According to transition-state theory on HSE06-D3(BJ)//r2SCAN+rVV10, the reaction O-[C4H12NSi]* + MoF6 → O-MoF5* + [C4H12NSi]F at a full inhibitor layer of bis(dimethylamino)dimethylsilane (bound by SiMe2(NMe2)2 + H* → SiC4H12N* + C2H7N; 2.1 per nm²) on amorphous SiO2 with 4.1 OH per nm² (1.45 nm² cell, gas at 10 Pa) (remark: not checked against measurements; its electronic state is in doubt; one patch of a glass that a learned potential made; the slab has a lower form; with estimated vibrations) has a log10 of the rate constant from the adsorbed state in s⁻¹ at 400 °C of -6.1.